DFT results

Q: What does PET-OMat-S (machine-learned potential) give for rhombohedral Pd₄S₅Se₃ (R3, No. 146)?
A: The bulk elastic modulus is 85 GPa.

Task: estimate the DFT (r2SCAN) result for orthorhombic GeSi₂Sn (Pmm2, No. 25).
Answer: bulk elastic modulus 73 GPa

Q: What does DFT (r2SCAN) give for SnPb3S4 (Pm-3m)?
A: The bulk elastic modulus is 58 GPa.

Task: estimate the SevenNet-l3i5 (machine-learned potential) result for Hf2Pt5NiSi8 (Pm).
Answer: bulk elastic modulus 159 GPa

Task: estimate the PET-MAD-S 1.6 (machine-learned potential) result for orthorhombic C₃NbTa₂ (Immm, No. 71).
Answer: bulk elastic modulus 244 GPa

Task: estimate the PET-OMat-S (machine-learned potential) result for orthorhombic GaHf₂Si (Pmn2₁, No. 31).
Answer: bulk elastic modulus 135 GPa

Q: What does GFN1-xTB (tight binding) give for cubic Si₅Sn₃ (P-43m, No. 215)?
A: The bulk elastic modulus is 73 GPa.

Task: estimate the DFT (PBEsol) result for triclinic AsO₈SbTa₂ (P1, No. 1).
Answer: bulk elastic modulus 80 GPa

Task: estimate the Stillinger-Weber (force field) result for monoclinic Hg₂Te₃Zn (Cc, No. 9).
Answer: bulk elastic modulus 46 GPa

Q: What does DFT (PBEsol) give for orthorhombic NbO₈Sc₂Ta (C222, No. 21)?
A: The bulk elastic modulus is 174 GPa.

Task: estimate the DFT (r2SCAN) result for cubic C₄Nb₃Ti (Pm-3m, No. 221).
Answer: bulk elastic modulus 302 GPa

Q: What does DFT (PBE) give for Ni2GeSi (Pmn21)?
A: The bulk elastic modulus is 148 GPa.

Q: What does PET-MAD-S 1.6 (machine-learned potential) give for rhombohedral Cd₂HgS₅Zn₂ (R3m, No. 160)?
A: The bulk elastic modulus is 63 GPa.

Task: estimate the DFT (PBE) result for KRb3H4 (Pm-3m).
Answer: bulk elastic modulus 13 GPa

Task: estimate the EAM (force field) result for MoW3Pt6Au6 (I4mm).
Answer: bulk elastic modulus 185 GPa

Q: What does DFT (r2SCAN) give for monoclinic AlBInP₄Sc (Cm, No. 8)?
A: The bulk elastic modulus is 72 GPa.

Q: What does PBE+D3(BJ) give for tetragonal InTe₅Tl (I-4, No. 82)?
A: The bulk elastic modulus is 22 GPa.

Q: What does PET-OMat-S (machine-learned potential) give for cubic NiSiTa (F-43m, No. 216)?
A: The bulk elastic modulus is 197 GPa.

Q: What does PET-OMat-S+D3(BJ) (machine-learned potential) give for orthorhombic IrS₄Ta (Pmn2₁, No. 31)?
A: The bulk elastic modulus is 53 GPa.

Task: estimate the PET-OMat-S+D3(BJ) (machine-learned potential) result for orthorhombic AlInN₆Sc₄ (Cmmm, No. 65).
Answer: bulk elastic modulus 201 GPa

Task: estimate the PET-OMat-S (machine-learned potential) result for monoclinic AlAsGaN (Pm, No. 6).
Answer: bulk elastic modulus 100 GPa

Q: What does DFT (PBE) give for AuGaTe2 (P3m1)?
A: The bulk elastic modulus is 41 GPa.

Task: estimate the MACE-MPA-0 (machine-learned potential) result for cubic AsO₃Rb (Pm-3m, No. 221).
Answer: bulk elastic modulus 101 GPa

Task: estimate the DFT (PBE) result for HfZr2N3 (P-3m1).
Answer: bulk elastic modulus 254 GPa